When B substituting for Zn in Hg3Zn3Se3Te2S [P31m] (1 in 9) is calculated with PBE+D3(BJ) (remark: doubtful: it includes the strain energy of another functional's geometry), the substitution energy is 2.9 eV.
We ran LDA on the point defect As_Ge (site 3 of 6) in ordered Si0.5Ge0.5 [Cm] (1 in 18) (remark: doubtful: it includes the strain energy of another functional's geometry) and found that its substitution energy is 0.3 eV.